Computed values

With HSE06, we obtain for a silicon vacancy next to fluorine in an interstitial position in Si (total magnetization (μB): 1 for q = 0, 2 for q = -1) (remark: the spin is unsure; the carrier changes its orbital on the way; from an extrapolated curve; such barriers missed their lab check, and real ones can be far lower) a classical capture barrier from the configuration-coordinate curves (hole capture at charge -1) of 1.20 eV.

With HSE06, we obtain for fluorine in an interstitial position in monoclinic HfO2 (M_tot = 2 μ_B at q = +1, M_tot = 1 μ_B at q = 0, metastable state at q = +1) (remark: the same atoms are lower as another defect; the host also self-traps holes; from an extrapolated curve; such barriers missed their lab check, and real ones can be far lower) a classical capture barrier from the configuration-coordinate curves (hole capture at charge 0) of 0.12 eV and a Marcus capture barrier (hole capture at charge 0) of 0.14 eV.

With HISS, we obtain for a substitutional sulfur impurity at the oxygen site in m-ZrO2 (O site surrounded by 3 Zr atoms averaging 2.09 Å away, m_tot(q = +5) = 1 μB, m_tot(q = +4) = 0 μB, q = +4 not in its ground-state configuration) (remark: it has rearranged away from the named sites; one charge is never the lowest (negative U); an unsure charge correction; the host also self-traps holes; such barriers missed their lab check, and real ones can be far lower) a classical capture barrier from the configuration-coordinate curves (hole capture at charge +4) of 0.02 eV and a Marcus capture barrier (hole capture at charge +4) of 0.02 eV.

Calculations on iron in an interstitial position in 4H-SiC (M_tot = 3 μ_B at q = +1, M_tot = 2 μ_B at q = 0, metastable state at q = 0) with HSE06 (remark: such barriers missed their lab check, and real ones can be far lower) yield a classical capture barrier from the configuration-coordinate curves (electron capture at charge +1) of 0.43 eV, a Marcus capture barrier (electron capture at charge +1) of 0.21 eV, a classical capture barrier from the configuration-coordinate curves (hole capture at charge 0) of 1.48 eV and a Marcus capture barrier (hole capture at charge 0) of 2.05 eV.

With HISS, we obtain for antisite nitrogen on the silicon sublattice in beta-Si3N4 (M_tot = 0 μ_B at q = -3, M_tot = 1 μ_B at q = -4, metastable state at q = -3) (remark: a lower electronic state was found; one charge is never the lowest (negative U); the same atoms are lower as another defect; an unsure charge correction; one vibration describes it poorly; such barriers missed their lab check, and real ones can be far lower) a classical capture barrier from the configuration-coordinate curves (electron capture at charge -3) of 0.40 eV.

With HSE06, we obtain for iron in an interstitial position in α-quartz SiO2 in P3221 (total magnetization (μB): 4 for q = +2, 3 for q = +1) (remark: the carrier changes its orbital on the way; a real capture probably passes through an excited state; one vibration describes it poorly; from an extrapolated curve; such barriers missed their lab check, and real ones can be far lower) a classical capture barrier from the configuration-coordinate curves (hole capture at charge +1) of 1.78 eV.

With r2SCAN, we obtain for a gallium self-interstitial in InGaZnO4 in P2/m (no cation disorder, net spin moment 1 μB in charge state +2 and 0 μB in charge state +1, charge state +2 being a metastable configuration) (remark: one charge is never the lowest (negative U); the same atoms are lower as another defect; such barriers missed their lab check, and real ones can be far lower) a classical capture barrier from the configuration-coordinate curves (hole capture at charge +1) of 0.22 eV.

With DD-r2SCAN, we obtain for interstitial N in wurtzite GaN in P63mc (net spin 1 μB at charge +2 and 2 μB at charge +1) (remark: from an extrapolated curve; such barriers missed their lab check, and real ones can be far lower) a classical capture barrier from the configuration-coordinate curves (electron capture at charge +2) of 0.90 eV.

With DD-r2SCAN, we obtain for a substitutional lithium impurity at the gallium site in beta-Ga2O3 in C2/m (at the Ga site with 4 O neighbors (average distance 1.84 Å), spin moment 2 μB in the 0 charge state and 1 μB in the -1 charge state) (remark: the host also self-traps holes; from an extrapolated curve; such barriers missed their lab check, and real ones can be far lower) a classical capture barrier from the configuration-coordinate curves (hole capture at charge -1) of 0.18 eV.